Calculated properties

Mo3PdSe8 in R-3, #148 | r2SCAN | bulk modulus 100 GPa
cotunnite-type plumbous bromide in Pnma, #62, at a pressure of 6 GPa | PBEsol | bulk modulus 61 GPa
ordered Hf0.5Ti0.5SeTe in P3m1, #156 | rVV10 | bulk modulus 32 GPa
LiLa2RuO6 in C2/m, #12 | PBEsol (remark: not the ground state) | bulk modulus 116 GPa
Cs6OTe2 in P-3m1 | PET-OMat-S (machine-learned potential) | bulk modulus 12 GPa
Zr4InSnN2 in P-6m2, #187 | PET-OMat-S (machine-learned potential) | bulk modulus 128 GPa
Ca3Cd2As4 in C2/m, #12 | PET-OMat-S (machine-learned potential) | bulk modulus 43 GPa
Mg3Pd3In in R-3m, #166 | PBEsol | bulk modulus 94 GPa